Crystal & Symmetry & System & Functional & Remark & Result \\
\hline
an N vacancy near the interface of Si3N4 on Si(001) & - & 0.5 Å into the Si from interface 2, at a site bonded to 3 Si & HSE06 & one site in one model; the carrier is trapped on other atoms nearby; its rebonding leaves an atom further out short of a bond; this method missed its lab check & mass-weighted atomic displacement on charge capture or emission, ΔQ (+1/0) 2.3 amu^½ Å \\
extra Sn atom in porous OSG (SiCOH) with CH3:Si = 2:3 & - & cell average, taking the minimum-energy configuration from each cell & r²SCAN & not checked against measurements; the glass is a bond-switching model & charge-state transition level (+2/+1) referenced to the VBM 1.61 eV; charge-state transition level (+1/0) referenced to the VBM 2.89 eV \\
Ni thermal ALD on Ni(111) with NiCl2 as the precursor and H2 as the co-reactant & - & doses: 10 Pa for 2 s then 100 Pa for 10 s, with 5 s purges & a mean-field microkinetic model on rev-vdW-DF2 (worse than guessing on published processes) & this model missed its lab check; growth may be false or begin too cold, as the functionals may put it too far downhill; the precursor would condense; the film may be impure & upper temperature limit of the ALD window (scanned from 50 to 400 °C) 375 °C \\
NiSi & Pnma, No. 62 & isolated 1.11 nm thick (001) slab, 16 atomic planes, both surfaces ending in Si 0.59 Å above the adjacent Ni plane as cut, ordered O overlayer adsorbed on the upper surface at a coverage of 5.9 atoms nm⁻² & PBEsol on rescaled r²SCAN geometries & - & density of states at the Fermi energy per conductor atom 0.335 states/(eV atom) \\
amorphous In-Ga-Zn oxide (In:Ga:Zn = 5:1:6) & - & Ga atom (bonded to 4 O at 1.79 to 1.95 Å), defect-free, quenched sample 6 & r²SCAN & such values missed their lab check; a learned potential made the glass & C_Q(⁷¹Ga) 21.1 MHz; asymmetry parameter of the nuclear quadrupole interaction 0.69 \\
Q³ α-cristobalite SiO2(101) surface (4.9 SiOH nm⁻²) & - & band of the Hf-O stretch of O bonded to C and Hf (mixed with the O-C stretch of CH3 bonded to O; 2 modes per cell) at the reacting site before the step O-Hf(OMe)3* + H2S → O-Hf(OMe)2(SH)* + MeOH (earlier: Hf(OMe)4 monomer binds at O-H and loses OMe as MeOH), 1.6 nm² per periodic cell & PBEsol & - & average length of the bonds undergoing the stretching vibration 1.958 Å \\
α-AlF3(01-12) at its sixfold site & - & reaction Al(acac)2* + F* + Hacac(g) → Al(acac)3* + HF(g) at a top Al atom (originally bonded to 6 F), 1.92 nm² cell & rev-vdW-DF2//r²SCAN+rVV10 & not checked against measurements; a state may be metastable; crowded by its periodic images & reaction energy ΔE for taking up the ligand 0.83 eV \\
Ge atom inserted into amorphous Ir45Ta55 & - & initial guess: largest voids, structure relaxed, mean across sites & r²SCAN & not checked against measurements; a learned potential made the glass & E_sol (ref. bulk Ge) -0.11 eV \\
a-In–Ga–Zn–O with cation ratio In:Ga:Zn = 1:2:1 & - & O atom (bonded to 1 In and 2 Ga; 3.63 Å from the defect) at interstitial H (charge +1; as a hydroxyl; nearest metals Ga at 2.3 Å, Ga at 2.6 Å, In at 2.7 Å, Ga at 2.8 Å and In at 3.0 Å) & LAK on r²SCAN geometries & such values missed their lab check; a learned potential made the glass & C_Q(¹⁷O) 5.17 MHz \\
AlN (0001) face with adsorbed fluorine (F/top-layer Al atomic ratio = 0.75) & - & S atom (bonded to H and C, and to Al of the surface; donating an H bond to F) of intact adsorbed EtSH, adsorbed at an areal density of 1.00/nm² & r²SCAN+rVV10 & the slab has an unscreened polarization field; a bond of the surface opens & d_S-H 1.36 Å; d_S-C 1.84 Å; bond length between adsorbate S and surface Al 2.39 Å; H···F distance as donor D in D–H···F 1.86 Å; vertical offset Δz from the highest non-H atom of the pre-adsorption surface 0.6 Å \\
bixbyite In2O3 & Ia-3, No. 206 & Ge–N defect pair (GeIn–NO), lowest-energy structure taken separately for each charge & DD-r²SCAN & not checked against measurements & relaxation volume at charge +3, Fermi level at the top of the valence band 3.7 Å3; ΔV_rel (q = +3, E_F = E_C) 20.8 Å3 \\
[Y(C6H4O7)(H2O)5]⁻ anion in water & - & dodecahedral, singlet, ligand bound by 1 alcohol O and 2 carboxyl O; ligand, in any protonation state: citrate & B3LYP-D4/C-PCM with no outer waters & - & r(Y–O), ligand alcohol 2.187 Å; shortest Y–O(carboxyl) bond length 2.313 Å; longest Y–O(carboxyl) bond length 2.349 Å; distance from Y to the nearest coordinated water oxygen 2.445 Å; largest Y–O_w bond distance 2.476 Å \\
hydroxylated β-Ga2O3(010), with 5.8 terminal OH and 5.8 bridging OH per nm² & - & surface O atom (bonded to H and Ga, and to Al of the adsorbate; 0.1 Å below the adsorbate-free surface's top heavy atom; one of 2 alike) beside the adsorbed product of the step O-H* + AlMe3 → O-AlMe2* + CH4, coverage 0.73 per nm² & PBEsol ΔSCF on r²SCAN+rVV10 geometries & its lab check passed, but had no case like this; the product may have lower forms & E_B(O 1s) (adsorbate-free surface E_vac = 0, calibrated to one experimental line) 536.73 eV; O 1s relative binding energy (substrate line set to zero) 0.96 eV \\
reactant complex of the gas-phase oxidative addition RhCp(CO) + H2S → RhHCp(SH)(CO) & - & total electron spin 0 & ωB97X-D3(BJ) & - & entropy minus the summed entropies of the isolated reactants, all at 1 bar and 298 K -156.1 J/(mol K); q_Hirshfeld (first reactant fragment) -0.16 e \\
gaseous ZrCl2(OMe)2 & - & name: dichlorodimethoxozirconium & G0W0@ωB97X-D3(BJ)//ωB97X-D3(BJ) & not checked against measurements & E_B of occupied level 7 (numbered from the HOMO, degenerate levels grouped) 12.7 eV; E_B of occupied level 8 (numbered from the HOMO, degenerate levels grouped) 15.9 eV; E_B of occupied level 9 (numbered from the HOMO, degenerate levels grouped) 16.1 eV; E_B of occupied level 10 (numbered from the HOMO, degenerate levels grouped) 22.5 eV; E_B of occupied level 11 (numbered from the HOMO, degenerate levels grouped) 23.9 eV; E_B of occupied level 12 (numbered from the HOMO, degenerate levels grouped) 30.6 eV \\
(111) CaF2 surface & - & ligand transfer F* + HCl → Cl* + HF, which hands Cl to a top Ca atom (originally bonded to 7 F), 1.52 nm² slab cell & HSE06-D3(BJ)//r²SCAN+rVV10 & r2SCAN+rVV10 missed its lab check on barriers; a higher saddle may lie on the way; a more strongly bound state lies off this path & overall activation energy with desorption included, taken as the largest climb from any state to a later one 0.39 eV \\
scission of surface-bound SiHN(CH3)2 into surface-bound N(CH3)2 and SiH on the Si/Ti termination of Ti5Si3(0001) & - & - & r²SCAN+rVV10//rev-vdW-DF2 & the same calculation in rev-vdW-DF2 missed its lab check; run without spin, with rev-vdW-DF2's change with spin added; the program warned about an electronic state & E_a from the adsorbed reactant 1.12 eV \\
indium zinc oxide (amorphous, 1 In per 3 Zn) & - & O atom (neighbours Zn at 1.86 Å (which has 3 O), Zn at 1.95 Å (4 O), Zn at 2.02 Å (4 O), Zn at 2.12 Å (5 O); 2.69 Å from the defect) at an O vacancy (charge +2; the missing O was bonded to 1 In and 3 Zn; nearest metals Zn at 2.2 Å, Zn at 2.4 Å, Zn at 2.4 Å, In at 2.6 Å and Zn at 3.1 Å) & r²SCAN & not checked against measurements; a learned potential made the glass; without the cell's charged background, about 0.2 eV higher per unit of positive charge; with the core hole its sign may differ & O 1s BE shift (initial state only) vs. mean O BE of the defect-free film 0.10 eV; initial-state contribution to the O 1s binding energy shift, referenced to the same atom with no defect present 0.61 eV \\
Si & Fd-3m, No. 227 & substitutional Re on the Si site at the interstitial-type Frank partial dislocation, Burgers vector 1/3⟨111⟩, line along ⟨110⟩, fault plane (111), core structure: 5/7 ring, with every atom fourfold, one defect per 15.4 Å of line & r²SCAN & this method missed its lab check & segregation energy to the dislocation for charge state -1, sign chosen so that positive means attraction 1.27 eV; segregation energy to the dislocation for charge state 0, sign chosen so that positive means attraction 1.40 eV \\
HCOO on F/Ir(211) at an F precoverage of 12.8 atoms/nm² & - & slab cell with a surface area of 1.09 nm² & r²SCAN+rVV10//rev-vdW-DF2 & the same calculation in rev-vdW-DF2 missed its lab check on clean surfaces & ΔE_f (vs. H2O(g), CH4(g), H2(g)) 1.64 eV; ΔΔE_ads vs. clean surface (positive = weaker binding) 1.17 eV \\
m-hafnium oxide & - & Hf-site Tc, charge +3, atom: O with 1 Tc at 1.80 Å and 2 Hf at 2.27 to 2.32 Å, 1.8 Å from the defect & PBEsol ΔSCF on r²SCAN geometries & such values missed their lab check; less sure, as charge may have moved towards the hole & O 1s core-level shift relative to the same site in the perfect crystal 1.71 eV; ΔE_B(O 1s) relative to the perfect-crystal O site average 1.48 eV \\
reaction ScCp2* + AlH(CH3)2Cl* → Sc(CH3)Cp2* + AlH(CH3)Cl* on Al/Sc-terminated Al3Sc(111) & - & - & harmonic transition-state theory on rev-vdW-DF2 & this method missed its lab check on barriers; an adsorbate's ring lies on the surface, and has nearly left its metal; only an estimate, as no saddle converged & log10 of the reverse rate constant in s⁻¹ at 300 °C, per site at unit coverages 5.0 \\
4H-SiC & P63mc & Al on Si's site next to interstitial F, in its lowest form at each charge & r²SCAN & the pair may not be bound; not checked against measurements & relaxation volume at charge -2, Fermi level at the top of the valence band 12.7 Å3; ΔV_rel (q = -2, E_F = E_C) 12.0 Å3; strain derivative of the defect formation energy, dE_f/dε, for biaxial tension in the (001) plane, q = -2, E_F at the VBM -249 meV/%; strain sensitivity of the defect formation energy under [100] uniaxial tensile stress, signed minimum over orientations (q = -2, Fermi level at VBM) -105 meV/%; formation energy change per unit tensile strain under [100] uniaxial stress, highest value over orientations, q = -2, E_F at the valence band maximum -97 meV/% \\
gas-phase ion-pair formation e⁻ + CoCp(NMe3) → CoCp⁻ + NMe3⁺ + e⁻ & - & - & r²SCAN-D4//ωB97X-D3(BJ) & not checked against measurements; a structure keeps a stray imaginary mode & thermochemical reaction threshold ΔE(0 K) 8.05 eV \\
orthorhombic Sb2S3 & - & Ag-for-Sb substitution (AgSb), Wyckoff 4c, CN = 6 (S), d_avg = 2.84 Å & r²SCAN+rVV10 & the spin is unsure & unpaired-electron count n_unp at a net charge of -1 1; μ_Ag in the PAW sphere at defect charge state q = -1 0.18 μB \\
reaction Co(tmeda)Cl2* → Co(tmeda)Cl* + Cl* on Co/Si-terminated CoSi(100) precovered with 3.8 I per nm² & - & 1.56 nm² cell, tmeda: tetramethylethylenediamine & optB88-vdW//rev-vdW-DF2 & the same calculation in rev-vdW-DF2 missed its lab check on clean surfaces' barriers; the search may have missed a lower arrangement of the layer; the clean surface was searched harder than the layer; it binds differently on the clean surface & difference in gas-referenced transition-state energy between the covered and clean surfaces (covered − clean) 1.24 eV \\
B3 AlSb & - & Fe interstitial (Fe(i)), neutral charge state, spin magnetic moment 2 μ_B & r²SCAN & - & interatomic separation r(Fe-Al) for the 4 Al atoms closest to Fe 2.64 Å; Fe–Al bond-stretching stiffness for each of the 4 Al atoms closest to Fe 1.0 eV/Å²; interatomic separation r(Fe-Sb) for the 6 Sb atoms closest to Fe 3.11 Å; Fe–Sb bond-stretching stiffness for each of the 6 Sb atoms closest to Fe 0.5 eV/Å² \\
amorphous SiBCN with 8% H (modelled as Si28B24N54C8H10) & - & reaction Si-C + CH3OH → Si-OCH3 + H-C of one molecule with one Si-C bond, at one 1.81 Å bond picked as typical, with the attacked Si bonded to 2 N and 2 C, and the leaving C to 2 B and 2 Si at angles of 81°, 104° and 132° to the bond & r²SCAN+rVV10 & the glass is a bond-switching model; this glass's gap and easiest reactions may be those of defects & calculated band gap at Γ of the host cell before the molecule is added 2.74 eV; calculated cell bandgap at the Γ point with the molecule adjacent, prior to reaction 2.73 eV \\
gaseous WHCl & - & name: chlorohydridotungsten & G0W0@ωB97X-D3(BJ)//ωB97X-D3(BJ) & not checked against measurements & E_B of occupied level 1 (numbered from the HOMO, degenerate levels grouped) 8.3 eV; E_B of occupied level 2 (numbered from the HOMO, degenerate levels grouped) 8.9 eV; E_B of occupied level 3 (numbered from the HOMO, degenerate levels grouped) 8.9 eV; E_B of occupied level 4 (numbered from the HOMO, degenerate levels grouped) 11.2 eV; E_B of occupied level 5 (numbered from the HOMO, degenerate levels grouped) 11.6 eV; E_B of occupied level 6 (numbered from the HOMO, degenerate levels grouped) 11.9 eV \\
Rh(100): cyclo[CCHCH(O)CHCH]* → cyclo[CCCHCH(O)CH]* + H* & - & - & harmonic transition-state theory on RPBE//rev-vdW-DF2 & - & log10 of the forward rate constant in s⁻¹ at 200 °C 7.6; log10 of the forward rate constant in s⁻¹ at 300 °C 8.7; log10 of the forward rate constant in s⁻¹ at 400 °C 9.4; log10 of the reverse rate constant in s⁻¹ at 300 °C, per site at unit coverages 9.0 \\
zinc blende GaP & - & N–O defect pair (NP–OP), charge +1, Cs symmetry, local vibrational mode: the 5th highest of 6 & r²SCAN & may lie within the host's longitudinal optical band & fraction of the mode's kinetic energy localized on the defect's O atom 0.80; angle of the mode eigenvector to a ⟨110⟩ axis at the defect's oxygen atom 0 deg \\
SnO2 & P4_2/mnm, No. 136 & rutile type, shear system (001)[010], other stress components held at zero & r²SCAN & - & true stress in shear at 21% strain 18.2 GPa; true stress in shear at 24.5% strain 20.4 GPa; true stress in shear at 28% strain 22.6 GPa; true stress in shear at 31.5% strain 24.6 GPa; true stress in shear at 35% strain 25.8 GPa; true stress in shear at 35.9% strain 25.5 GPa \\